orthorhombic Sr₃Fe₂O₅ in #71 (u: 10.1, double counting: following, kelvin: 600) was studied in PBEsol+DMFT at 600 K with U = 10.1 eV, paramagnetic, where its DMFT-calculated electronic gap of the paramagnet equals 2.0 eV, its maximum persistent local moment μ_loc (one Cartesian component, paramagnetic DMFT) equals 3.80 μ_B and its largest equal-time local moment along one axis in DMFT equals 3.88 μ_B.
Within PBEsol+DMFT at 600 K with a fixed double counting, paramagnetic, monoclinic Hf₃TiN in #12 is found to have a DMFT-calculated electronic gap of the paramagnet of 0.0 eV, a m*/m_DFT from DMFT of 1.07, a DMFT electronic specific heat coefficient per formula unit of 14.5 mJ/(mol K²), a largest equal-time local moment along one axis in DMFT of 1.57 μ_B and a maximum persistent local moment μ_loc (one Cartesian component, paramagnetic DMFT) of 0.17 μ_B.
monoclinic ThNb₂C₂ in #15 was studied in r2SCAN+DMFT at 600 K with a fixed double counting, paramagnetic, where its DMFT-calculated electronic gap of the paramagnet equals 0.0 eV, its m*/m_DFT from DMFT equals 1.06, its DMFT electronic specific heat coefficient per formula unit equals 5.3 mJ/(mol K²) and its equal-time local moment from DMFT equals 1.683 μ_B.
hexagonal Fe₆Ge₂Si in #189 was studied in r2SCAN+DMFT at 600 K with a fixed double counting, paramagnetic, where its DMFT-calculated electronic gap of the paramagnet equals 0.0 eV, its largest equal-time local moment along one axis in DMFT equals 2.26 μ_B and its maximum persistent local moment μ_loc (one Cartesian component, paramagnetic DMFT) equals 1.72 μ_B.
Within r2SCAN+DMFT at 600 K with a fixed double counting, paramagnetic, L12 MnPt₃ is found to have a DMFT-calculated electronic gap of the paramagnet of 0.0 eV, a largest equal-time local moment along one axis in DMFT of 4.03 μ_B and a maximum persistent local moment μ_loc (one Cartesian component, paramagnetic DMFT) of 3.91 μ_B.
Within r2SCAN+DMFT at 600 K with a fixed double counting, paramagnetic, orthorhombic BaRh₅As₃ in #63 is found to have a DMFT-calculated electronic gap of the paramagnet of 0.0 eV, a m*/m_DFT from DMFT of 1.14, a DMFT electronic specific heat coefficient per formula unit of 10.9 mJ/(mol K²), a largest equal-time local moment along one axis in DMFT of 1.20 μ_B and a maximum persistent local moment μ_loc (one Cartesian component, paramagnetic DMFT) of 0.06 μ_B.
L12 MnZn₃ in #221 was studied in r2SCAN+DMFT at 600 K with a fixed double counting, paramagnetic, where its DMFT-calculated electronic gap of the paramagnet equals 0.0 eV, its largest equal-time local moment along one axis in DMFT equals 2.68 μ_B and its maximum persistent local moment μ_loc (one Cartesian component, paramagnetic DMFT) equals 2.20 μ_B.
L21 Co₂TiAl was studied in r2SCAN+DMFT at 600 K with a fixed double counting, paramagnetic, where its DMFT-calculated electronic gap of the paramagnet equals 0.0 eV, its largest equal-time local moment along one axis in DMFT equals 1.56 μ_B and its maximum persistent local moment μ_loc (one Cartesian component, paramagnetic DMFT) equals 0.32 μ_B.
Within r2SCAN+DMFT at 600 K with a fixed double counting, paramagnetic, HfWTc2 in Fm-3m is found to have a DMFT-calculated electronic gap of the paramagnet of 0.0 eV, a m*/m_DFT from DMFT of 1.05, an equal-time local moment from DMFT of 1.613 μ_B and a local magnetic moment at long times in dynamical mean-field theory of 0.00 μ_B.
NbVP in Pnma was studied in r2SCAN+DMFT at 600 K with a fixed double counting, paramagnetic, where its DMFT-calculated electronic gap of the paramagnet equals 0.0 eV, its m*/m_DFT from DMFT equals 1.16, its DMFT electronic specific heat coefficient per formula unit equals 5.2 mJ/(mol K²), its largest equal-time local moment along one axis in DMFT equals 1.76 μ_B and its maximum persistent local moment μ_loc (one Cartesian component, paramagnetic DMFT) equals 0.13 μ_B.
Within r2SCAN+DMFT at 600 K with a fixed double counting, paramagnetic, trigonal V₂Mn₄Al₃ in #164 is found to have a DMFT-calculated electronic gap of the paramagnet of 0.0 eV, a largest equal-time local moment along one axis in DMFT of 2.19 μ_B and a local magnetic moment at long times in dynamical mean-field theory of 1.00 μ_B.
Within r2SCAN+DMFT at 600 K with J = 0.9 eV and a fixed double counting, paramagnetic, hexagonal MnOs in #187 (j: 0.9, double counting: fixed, bands: r2scan, kelvin: 600) is found to have a DMFT-calculated electronic gap of the paramagnet of 0.0 eV, a maximum persistent local moment μ_loc (one Cartesian component, paramagnetic DMFT) of 1.44 μ_B and a largest equal-time local moment along one axis in DMFT of 2.62 μ_B.